First-principles data

HSE06 predicts that a substitutional B impurity (Ga or In site) at the In₀.₅Ga₀.₅P/GaAs(001) interface (1.56×10¹⁴ cm⁻²) has an E_seg (relative to bulk GaAs) of -0.09 eV, an E_seg (relative to bulk In₀.₅Ga₀.₅P) of -0.08 eV, a partition energy in In₀.₅Ga₀.₅P relative to GaAs of -0.01 eV and a shift of the VBO and CBO (In₀.₅Ga₀.₅P − GaAs) of 0.00 eV. HSE06 predicts that SiO₂/Si(110) graded interface with Ga substituted for Si (1.59×10¹⁴ cm⁻²) (remark: an idealized interface; this method failed its lab check) has a solute segregation energy ΔE_seg referenced to a bulk-like site in Si of -0.15 eV. HSE06 predicts that the Sb-on-N substitutional defect at the interface of AlN on (0001)-oriented GaN (2.85×10¹⁴ cm⁻²) has an E_seg (relative to bulk GaN) of 0.00 eV, an E_seg (relative to bulk AlN) of -1.85 eV and a partition energy in AlN relative to GaN of 1.85 eV. HSE06 gives Te in place of Ge or Si at the interface of NiSi0.5Ge0.5(10-1) on Si0.5Ge0.5(111) (1.88×10¹⁴ per cm²) (remark: an idealized interface; the same calculation in r2SCAN failed its lab check) an E_seg (relative to bulk Si₀.₅Ge₀.₅) of -2.46 eV, an E_seg (relative to bulk NiSi₀.₅Ge₀.₅) of -1.41 eV, a partition energy in NiSi₀.₅Ge₀.₅ relative to Si₀.₅Ge₀.₅ of -1.05 eV and a change in n-type Schottky barrier height (doped − undoped) of -0.06 eV. r²SCAN predicts that substitutional Bi on the Si site at the Ti₅Si₃(0001)/Si(111) interface (0.65×10¹⁴ cm⁻²) (remark: a nearly equal site gives another shift; the contact is strongly strained; the reference site may not be converged; an idealized interface; this method failed its lab check) has a solute segregation energy ΔE_seg referenced to a bulk-like site in Si of -1.12 eV and an E_seg (relative to bulk Ti₅Si₃) of -1.08 eV. r²SCAN gives Sb in place of P at the interface of In0.5Al0.5P on In0.5Ga0.5P(001) (0.78×10¹⁴ per cm²) an E_seg (relative to bulk In₀.₅Ga₀.₅P) of 0.00 eV, an E_seg (relative to bulk In₀.₅Al₀.₅P) of -0.19 eV and a shift of the VBO and CBO (In₀.₅Al₀.₅P − In₀.₅Ga₀.₅P) of 0.00 eV. HSE06 predicts that F interstitial at the Er₃Si₅(0001)/Si(111) interface (1.3×10¹⁴ cm⁻²) (remark: an idealized interface; the same calculation in r2SCAN failed its lab check) has a solute segregation energy ΔE_seg referenced to a bulk-like site in Si of -3.49 eV, an E_seg (relative to bulk Er₃Si₅) of -1.12 eV and a partition energy in Er₃Si₅ relative to Si of -2.37 eV. r²SCAN gives C54-TiSi₂(311)//Si(111) interface, S on Si site (1.3×10¹⁴ cm⁻²) (remark: the contact is strongly strained; a lone dopant may differ; an idealized interface; this method failed its lab check) a segregation energy from bulk C54-TiSi₂ of -0.68 eV. r²SCAN gives the Te-on-As substitutional defect at the interface of In₀.₅Al₀.₅As on (001)-oriented In₀.₅Ga₀.₅As (1.44×10¹⁴ cm⁻²) an E_seg (relative to bulk In₀.₅Ga₀.₅As) of 0.08 eV, an E_seg (relative to bulk In₀.₅Al₀.₅As) of -0.26 eV and a partition energy in In₀.₅Al₀.₅As relative to In₀.₅Ga₀.₅As of 0.34 eV. HSE06 gives La in place of Co at the interface of CoSi2(001) on Si(001), sevenfold (1.69×10¹⁴ per cm²) (remark: another sort of site lies lower; the contact is strongly strained; an idealized interface; the same calculation in r2SCAN failed its lab check) an E_seg (relative to bulk CoSi₂) of -5.52 eV. r²SCAN gives C impurity on the N site at the interface between TiN(111) and GaN(101̄0) (0.76×10¹⁴ cm⁻²) (remark: the contact is strongly strained; the reference site may not be converged; an idealized interface; this method failed its lab check on Si and Ge) an E_seg (relative to bulk GaN) of -1.05 eV and an E_seg (relative to bulk TiN) of 0.58 eV. HSE06 predicts that Sb in place of Si at the interface of Er3Si5(0001) on Si(111) (1.3×10¹⁴ per cm²) (remark: a lone dopant may differ; an idealized interface; the same calculation in r2SCAN failed its lab check) has a solute segregation energy ΔE_seg referenced to a bulk-like site in Si of -0.87 eV, an E_seg (relative to bulk Er₃Si₅) of 0.46 eV and a partition energy in Er₃Si₅ relative to Si of -1.33 eV. r²SCAN gives C in place of Si at the interface of CoSi2(001) on Si(001), sevenfold (0.84×10¹⁴ per cm²) (remark: another sort of site lies lower; the contact is strongly strained; an idealized interface; this method failed its lab check) a solute segregation energy ΔE_seg referenced to a bulk-like site in Si of 0.00 eV and an E_seg (relative to bulk CoSi₂) of -2.08 eV. HSE06 predicts that Se in place of Si at the interface of Y3Si5(0001) on Si(111) (1.3×10¹⁴ per cm²) (remark: a lone dopant may differ; an idealized interface; the same calculation in r2SCAN failed its lab check) has a solute segregation energy ΔE_seg referenced to a bulk-like site in Si of -1.77 eV, an E_seg (relative to bulk Y₃Si₅) of 0.95 eV, a partition energy in Y₃Si₅ relative to Si of -2.73 eV and a change in n-type Schottky barrier height (doped − undoped) of -0.05 eV. r²SCAN predicts that substitutional Sb on the Ge site at the NiGe(101)/Ge(111) interface (0.9×10¹⁴ cm⁻²) (remark: the reference site may not be converged; an idealized interface; this method failed its lab check) has a solute segregation energy ΔE_seg referenced to a bulk-like site in Ge of -1.12 eV and an E_seg (relative to bulk NiGe) of -0.63 eV. HSE06 predicts that W substituting for Ti at the C54-TiSi₂(311)/Si(111) interface (1.3×10¹⁴ cm⁻²) (remark: a nearly equal site gives another shift; the contact is strongly strained; an idealized interface; the same calculation in r2SCAN failed its lab check) has a segregation energy from bulk C54-TiSi₂ of 0.16 eV.